Simulation summary

With HSE06 on r2SCAN+rVV10 geometries, we obtain for brookite TiO2 alloyed with Si on the Ti sublattice (1 Si per 8 formula units) (cell and ions fully relaxed at 0 GPa, P1) (remark: not checked against measurements; the brookite cell's phonons weren't tested) a calculated band gap of 3.8 eV.

With HSE06 on r2SCAN+rVV10 geometries, we obtain for polar orthorhombic (Pca21) ZrO2 with Sr on 3.12% of the cation sites and compensating vacancies on 1.56% of the O sites ((001) film at +3% biaxial strain, one quasi-random Zr31SrO63 cell, uniform polarization reversal with the polar and spacer layers swapping roles) a calculated band gap (at the transition state) of 5.0 eV.

Calculations on a parallel bilayer of BN in Ab Bc stacking (sites lettered from the bottom, anions in capitals) with r2SCAN+rVV10 (remark: not checked against measurements) yield a calculated band gap of 5.1 eV.

Calculations on Ce-doped polar orthorhombic HfO2 (Pca2₁) with Ce on 6.25% of cation sites (fully relaxed Hf30Ce2O64 supercell, one special quasi-random structure) with r2SCAN+rVV10 (remark: not checked against measurements) yield a calculated band gap (counting any defect levels) of 2.4 eV.

With r2SCAN+rVV10, we obtain for Ge-doped m-ZrO2 (P21/c), 6.25 cat% Ge (fully relaxed Zr30Ge2O64 supercell, one special quasi-random structure) (remark: not checked against measurements) a calculated band gap (counting any defect levels) of 4.1 eV.

Calculations on wurtzite GaN with 12.5% B on the cation sublattice (fully relaxed Ga42B6N48 supercell, one special quasi-random structure) with HSE06 on r2SCAN+rVV10 geometries (remark: this method missed its lab check) yield a calculated band gap (counting any defect levels) of 3.6 eV.

With HSE06 on r2SCAN+rVV10 geometries, we obtain for Sn-doped polar orthorhombic ZrO2 (Pca2₁) with Sn on 18.8% of cation sites (stress-free, one Zr26Sn6O64 SQS, homogeneous ferroelectric reversal, oxygen shifting across the cation planes via the Pbcm phase) a calculated band gap (at the transition state) of 4.9 eV.

Calculations on w-ZnO with a 180° domain wall on (31-40) (IDB* wall with one kink per 3.5 unit cells, moving by kink propagation, -1% biaxial strain in the basal plane) with r2SCAN+rVV10 (remark: not checked against measurements; small changes of the gap are unreliable) yield a calculated band gap (of a single domain, on the supercell's k-mesh) of 1.2 eV, a calculated band gap (with the walls, on the supercell's k-mesh) of 1.2 eV, a valence band edge relative to a single domain's of 0.04 eV and a conduction band edge relative to a single domain's of 0.03 eV.

With HSE06 on r2SCAN+rVV10 geometries, we obtain for rutile-type TiO2 (epitaxial (101) film, 0% in-plane biaxial strain, P42/mnm symmetry) (remark: not checked against measurements) a calculated band gap of 3.4 eV.

With HSE06 on r2SCAN+rVV10 geometries, we obtain for polar orthorhombic (Pca21) HfO2 with Al on 6.25% of the cation sites and F on 3.12% of the anion sites (stress-free, one quasi-random Hf30Al2O62F2 cell, uniform polarization reversal with oxygen crossing the cation planes, through Pbcm) a calculated band gap (at the transition state) of 5.8 eV.

Calculations on monolayer WSe2 on a polar monolayer of α-In2Se3-type Ga2Se3 (2×2 on √3×√3 cells, rotated by 30°, the polar layer strained to fit, the polar layer's dipole towards WSe2, which lies on its fourfold side) with rev-vdW-DF2 with spin-orbit coupling (remark: not checked against measurements) yield a calculated band gap of 1.0 eV.

With r2SCAN, we obtain for Al/Gd co-doped o-HfO2 (nonpolar Pbcn, 3.12 cation% Al, 3.12 cation% Gd, 1.56% of O sites vacant for charge compensation) (fully relaxed Hf30AlGdO63 supercell, one special quasi-random structure) (remark: not checked against measurements; 4f levels left out) a calculated band gap (counting any defect levels) of 4.5 eV.

With HSE06 on r2SCAN+rVV10 geometries, we obtain for monoclinic HfO2 of space group P21/c doped with Al (6.25% of cation sites) and Si (3.12% of cation sites), compensated by vacancies on 1.56% of O sites (fully relaxed Hf29Al2SiO63 supercell, one special quasi-random structure) (remark: not checked against measurements) a calculated band gap (counting any defect levels) of 5.7 eV.

Calculations on HfO2 (polar orthorhombic Pca2₁) doped with Mg on 3.12% of the cation sublattice and charge-balanced by vacancies on 1.56% of O sites (Hf31MgO63 SQS supercell, one configuration, matched to the polar phase's (111) plane at -1% biaxial strain, own lowest-energy orientation) with HSE06 on r2SCAN+rVV10 geometries (remark: not checked against measurements) yield a calculated band gap (counting any defect levels) of 5.4 eV.

Calculations on the SnS monolayer (SnS structure type) (ε_zigzag = +2%, armchair axis fixed, relaxed from a polar configuration) with HSE06 on r2SCAN+rVV10 geometries (remark: not checked against measurements) yield a calculated band gap of 2.3 eV.

Calculations on the Pca21-HfO2 90° domain wall (head-to-tail, (101) plane) (a twin that exchanges a and c, by the operation (c,b,a)) with HSE06 on r2SCAN+rVV10 geometries (remark: not checked against measurements) yield a calculated band gap (of a single domain, on the supercell's k-mesh) of 6.1 eV, a calculated band gap (with the walls, on the supercell's k-mesh) of 6.0 eV, a valence band edge relative to a single domain's of 0.03 eV, a conduction band edge relative to a single domain's of -0.09 eV and a size of the potential step across the wall of 0.19 eV.

With HSE06, we obtain for AlN (wurtzite), Li content 4.17% and Ta content 4.17% of cation sites (fully relaxed Al44Li2Ta2N48 supercell, one special quasi-random structure) (remark: this method missed its lab check) a calculated band gap (counting any defect levels) of 3.8 eV.

Calculations on vacancy-compensated Mg-doped wurtzite AlN (Mg on 6.25% of cation sites, vacancies on 2.08% of N sites) (fully relaxed Al45Mg3N47 supercell, one special quasi-random structure) with HSE06 (remark: this method missed its lab check) yield a calculated band gap (counting any defect levels) of 2.7 eV.

Calculations on non-polar orthorhombic (Pbcn) Hf0.5Zr0.5O2 with La on 3.12% of the cation sites and Ta on 3.12% of the cation sites (stress-free, one quasi-random Hf15Zr15LaTaO64 cell) with HSE06 on r2SCAN+rVV10 geometries (remark: not checked against measurements) yield a calculated band gap (counting any defect levels) of 5.8 eV.

With HSE06, we obtain for Ca-doped monoclinic HfO2 (P21/c) with Ca on 3.12% of cation sites and charge-compensating vacancies on 1.56% of O sites (fully relaxed Hf31CaO63 supercell, one special quasi-random structure) (remark: not checked against measurements) a calculated band gap (counting any defect levels) of 5.5 eV.

Calculations on rutile TiO2 with 2 Al for Ti and 2 Cl for O in 8 formula units (lowest arrangement found, stress-free, space group Cm) with HSE06 on r2SCAN+rVV10 geometries (remark: not checked against measurements) yield a calculated band gap of 3.9 eV.

With HSE06 on r2SCAN+rVV10 geometries, we obtain for Sn-alloyed BaTiO3 perovskite with 3 Sn on the Ti sublattice per 8 formula units (single SQS, zero stress, space group Cm) (remark: not checked against measurements) a calculated band gap of 4.2 eV.

Calculations on Gd,F-codoped polar orthorhombic Hf0.5Zr0.5O2 (Pca2₁) with Gd on 6.25% of cation sites and F on 3.12% of anion sites (stress-free, one Hf15Zr15Gd2O62F2 SQS, homogeneous ferroelectric reversal, oxygen shifting across the cation planes via the Pbcm phase) with HSE06 on r2SCAN+rVV10 geometries (remark: 4f levels left out) yield a calculated band gap (at the transition state) of 5.7 eV.

Calculations on ZrO2 (polar orthorhombic Pca2₁) doped with Ba on 3.12% of the cation sublattice and charge-balanced by vacancies on 1.56% of O sites (biaxially strained (0%) (001) film, single Zr31BaO63 SQS, coherent polarization reversal, O-crossing path through Pbcm (cation planes traversed)) with HSE06 on r2SCAN+rVV10 geometries yield a calculated band gap (at the transition state) of 4.9 eV.

With HSE06 on r2SCAN+rVV10 geometries, we obtain for wurtzite Al0.75Sc0.25N with 8.33% La on the cation sublattice ((0001) film, biaxial strain ε = +2%, one Al32Sc12La4N48 quasirandom cell, lowest-lying unconstrained +P to −P path found, 48 f.u.) a calculated band gap (at the transition state) of 3.5 eV.

With r2SCAN+rVV10, we obtain for (Gd, F)-codoped Pbcn HfO2 with 3.12% of the cations replaced by Gd and 1.56% of the anions by F (fully relaxed Hf31GdO63F supercell, one special quasi-random structure) (remark: not checked against measurements; 4f levels left out) a calculated band gap (counting any defect levels) of 5.4 eV.

Calculations on an anatase cell of 8 TiO2 units in which aluminum replaces 2 of the titanium atoms and fluorine replaces 2 of the oxygen atoms (most favorable arrangement found, P2221 symmetry, no external stress) with DD-PBE0 on r2SCAN+rVV10 geometries (remark: not checked against measurements) yield a calculated band gap of 3.8 eV.

Calculations on Ti-doped polar orthorhombic ZrO2 (Pca2₁) with Ti on 6.25% of cation sites ((111) film, biaxial strain ε = +2%, one quasi-random cation arrangement in a Zr30Ti2O64 cell) with HSE06 on r2SCAN+rVV10 geometries (remark: not checked against measurements) yield a calculated band gap (counting any defect levels) of 4.7 eV.

Calculations on planar-constrained hexagonal h-GaN with 12.5% of the cations replaced by Mg and 12.5% by Si (fully relaxed Ga36Mg6Si6N48 supercell, one special quasi-random structure) with r2SCAN+rVV10 (remark: the same calculation in HSE06 missed its lab check) yield a calculated band gap (counting any defect levels) of 1.9 eV.

With rev-vdW-DF2 with spin-orbit coupling, we obtain for a rhombohedral-stacked WS2 bilayer in the AbA BcB configuration (biaxial strain of +2%, stacking sequence read from the bottom up, capital letters denote anions) (remark: not checked against measurements) a calculated band gap of 0.9 eV.

Calculations on layered hexagonal (held flat) GaN with Y on 33.3% of the cation sites (clamped to the wurtzite phase's (0001) plane at 0% biaxial strain, one quasi-random Ga32Y16N48 cell) with r2SCAN (remark: the same calculation in HSE06 missed its lab check) yield a calculated band gap (counting any defect levels) of 1.8 eV.

With HSE06 on r2SCAN+rVV10 geometries, we obtain for Hf0.5Zr0.5O2 (polar orthorhombic Pca2₁) doped with Y on 12.5% of the cation sublattice and charge-balanced by vacancies on 3.12% of O sites ((111) film, biaxial strain ε = 0%, one quasi-random cation arrangement in a Hf14Zr14Y4O62 cell) (remark: not checked against measurements) a calculated band gap (counting any defect levels) of 5.3 eV.